Simulation summary

Formula	Space group	Case	Method	Remark	Result
orthorhombic La2MgO4	Cmce, no. 64	(1 1 0) surface plane, film 10.0 angstroms in thickness	HSE06 hybrid DFT	-	electron affinity χ 1.22 eV
tetragonal NiHf2Si2	P4/mbm, no. 127	-	HSE06 hybrid DFT	doubtful: it includes the strain energy of another functional's geometry	E_form -0.81 eV atom⁻¹
cubic AsTe	Fm-3m, no. 225	-	DFT (PBEsol)	-	density of states N(E) averaged over approximately EF ± 0.4 eV 0.515 states/eV per atom
tetragonal ZnRh2Nb	I4/mmm, no. 139	-	r2SCAN meta-GGA	-	density of states N(E) averaged over approximately EF ± 0.4 eV 0.354 states/eV per atom